Crystal  Case  Functional  Remark  E_seg relative to the most stable bulk Cu site (negative = bound) [eV]
grain-boundary diffusion of Al along the Σ11 (113)[1-10] symmetric tilt boundary of fcc Cu  -  GGA-PBEsol  the same calculation in r2SCAN missed its lab check  -0.11
O diffusion along the Cu(111)/N-terminated TiN(111) coincidence interface  domain-matched at 4:3 surface unit cells, 30° twist, TiN carrying strains of -2.4% and -2.4%  r²SCAN  this method missed its lab check; an idealized interface  -0.40